compound; case; theory; remark; result
α-cristobalite SiO2(101) with a single-silanol density of 4.9 nm⁻²; "reaction O-Si(OEt)3* + N2H4 → O-Si(OEt)2(NHNH2)* + EtOH (co-reactant's ligand exchange; following O-H* + Si(OEt)4 → O-Si(OEt)3* + EtOH; the grafted Si is bonded to one O of the surface), 1.63 nm² cell"; r2SCAN+rVV10; "this method missed its lab check on barriers; a higher saddle may lie on the way"; "intrinsic activation energy (adsorbed state to transition state) 1.33 eV; barrier height measured from the separated reactants 0.41 eV; reverse barrier height measured from the adsorbed product state 0.50 eV; overall kinetic barrier (largest E_later − E_earlier over all pairs of states, counting desorption) 1.49 eV"
Ge(100)-2×1 with both atoms of every dimer capped by a single H; "reaction Ge-H* + Si2Cl6 → Ge-Cl* + SiH(SiCl3)Cl2 (ligand's swap with surface hydrogen; SiCl3 = trichlorosilyl), 1.28 nm² cell"; rev-vdW-DF2//r2SCAN+rVV10; not checked against measurements; "ΔE‡ (from the adsorbed state) 1.16 eV; ETS − E(separated reactants) 0.72 eV; reverse reaction barrier relative to the adsorbed product state 1.05 eV; overall kinetic barrier for reaction and desorption (largest cumulative climb between any state and a later one) 1.16 eV"
β-Si3N4(0001) (NH2: 6.0 nm⁻², NH: 6.0 nm⁻²); "etch step (*N)Si(OH)3 + H2O(g) + H2O(g) → *NH + H2O(g) + Si(OH)4(g) (H2O breaking the last Si-N back bond, with a second H2O as the proton's relay; once the site has reacted with 2 H2O), 1.50 nm² cell"; HSE06-D3(BJ)//r2SCAN+rVV10 with a CCSD(T) cluster correction; r2SCAN+rVV10 missed its lab check on barriers; "barrier height ΔE‡ above the adsorbed pre-reaction complex 1.97 eV; energy of the transition state with respect to the infinitely separated reactants 0.86 eV; activation energy of the reverse reaction starting from the adsorbed products 2.32 eV"
(2×1)-reconstructed Si(100) surface with each dimer atom capped by a single H; "etch step H2O2(g) → H2O (near the surface, with no covalent bond to it) + O (on the site's neighbour Si and a further Si), with the surface's Si-Si and As-Si parted (the first reaction of H2O2 near the Si-Si back bond of (*Si)2(*SiH)SiH; doped with As; As in place of a subsurface Si, two bonds from the site), 1.18 nm² cell"; HSE06-D3(BJ)//r2SCAN+rVV10; "r2SCAN+rVV10 missed its lab check on barriers; a state is metallic, and so sensitive to the k-mesh; another bond may react more easily; for very heavy doping, and the dopant's effect is uncertain by about 0.1 eV; its electronic state is in doubt"; "barrier height ΔE‡ above the adsorbed pre-reaction complex 0.46 eV; energy of the transition state with respect to the infinitely separated reactants 0.17 eV; reverse barrier height 4.11 eV; Ea,overall (largest value of later-state energy minus earlier-state energy) 0.46 eV"